{"formula": "amorphous ternary oxide containing gallium and zinc in a mole ratio of 1 to 2", "case": "Ga atom (neighbours O at 1.86, 1.88 and 1.95 Å; nearest metal Zn at 2.93 Å; 1.71 Å from the defect) with the most spin in its sphere at an O vacancy with one H 2.1 Å away (charge 0; as H on metal; the missing O was bonded to 1 Ga and 3 Zn; the metals nearest to the vacant site are Ga at 1.7 Å, Zn at 2.1 Å, Zn at 2.4 Å, Zn at 2.4 Å and Zn at 3.3 Å)", "xc": "HSE06 on r2SCAN geometries", "remark": "not checked against measurements; a learned potential made the glass; it may ionize in a larger cell; this method's Ga and In couplings were 30 to 70% too small in two measured radicals; the isotropic part lacks core polarization; this form is never the stable one in HSE06", "Fermi contact term of the ⁶⁹Ga nucleus [MHz]": 2955, "smallest-magnitude ⁶⁹Ga A-tensor principal value [MHz]": 2890, "⁶⁹Ga hyperfine tensor eigenvalue of second-largest magnitude [MHz]": 2891, "principal ⁶⁹Ga HFCC (largest in magnitude) [MHz]": 3083}
{"formula": "amorphous mixed oxide of indium, gallium and zinc in the atomic proportions 1:3:2", "case": "Ga atom (neighbours O at 1.83, 1.84, 1.88 and 1.89 Å; nearest metal Zn at 2.89 Å; 4.05 Å from the defect) at an O vacancy holding one H (charge 0; as H on metal; the missing O was bonded to 1 In and 2 Ga; nearest metals Ga at 1.7 Å, In at 2.2 Å, Ga at 2.8 Å, Ga at 2.8 Å and Ga at 3.3 Å)", "xc": "LAK on r2SCAN geometries", "remark": "not checked against measurements; a learned potential made the glass; the isotropic part lacks core polarization; this form is never the stable one in HSE06", "Fermi contact term of the ⁶⁹Ga nucleus [MHz]": 63.6, "smallest-magnitude ⁶⁹Ga A-tensor principal value [MHz]": 60.0, "⁶⁹Ga hyperfine tensor eigenvalue of second-largest magnitude [MHz]": 60.3, "principal ⁶⁹Ga HFCC (largest in magnitude) [MHz]": 70.7}
{"formula": "amorphous Ga2O3", "case": "Ga atom (neighbours O at 1.83, 1.87, 1.87 and 1.88 Å; nearest metal Ga at 2.97 Å; 4.08 Å from the defect) at an O vacancy with one H 3.4 Å away (charge 0; as H on metal; the missing O was bonded to 3 Ga; the metals nearest to the vacant site are Ga at 2.2 Å, Ga at 2.4 Å, Ga at 2.6 Å, Ga at 3.1 Å and Ga at 3.3 Å)", "xc": "HSE06 on r2SCAN geometries", "remark": "not checked against measurements; a learned potential made the glass; this method's Ga and In couplings were 30 to 70% too small in two measured radicals; the isotropic part lacks core polarization; this form is never the stable one in HSE06", "Fermi contact term of the ⁶⁹Ga nucleus [MHz]": 36.8, "smallest-magnitude ⁶⁹Ga A-tensor principal value [MHz]": 34.3, "⁶⁹Ga hyperfine tensor eigenvalue of second-largest magnitude [MHz]": 34.7, "principal ⁶⁹Ga HFCC (largest in magnitude) [MHz]": 41.5}
{"formula": "amorphous ternary oxide containing indium and gallium in a mole ratio of 1 to 5", "case": "Ga atom (neighbours O at 1.79, 1.83, 1.85 and 1.90 Å; nearest metal Ga at 2.89 Å; 3.77 Å from the defect) at an O vacancy holding one H (charge 0; as H on metal; the missing O was bonded to 1 In and 2 Ga; nearest metals Ga at 1.7 Å, In at 1.9 Å, Ga at 2.3 Å, Ga at 3.3 Å and In at 3.4 Å)", "xc": "HSE06 on r2SCAN geometries", "remark": "not checked against measurements; a learned potential made the glass; this method's Ga and In couplings were 30 to 70% too small in two measured radicals; the isotropic part lacks core polarization; this form is never the stable one in HSE06", "Fermi contact term of the ⁶⁹Ga nucleus [MHz]": 72.1, "smallest-magnitude ⁶⁹Ga A-tensor principal value [MHz]": 68.6, "⁶⁹Ga hyperfine tensor eigenvalue of second-largest magnitude [MHz]": 69.5, "principal ⁶⁹Ga HFCC (largest in magnitude) [MHz]": 78.2}